Task: estimate the r2SCAN+rVV10//rev-vdW-DF2 result for CH₃CH₂OH* dissociation into CH₂CH₂OH* + H* on the Ru(0001) surface at an acac coverage of 2.5 nm⁻² (1.59 nm² cell, acac: acetylacetonate) (remark: not checked against measurements).
Answer: reaction energy (each species adsorbed separately) 0.37 eV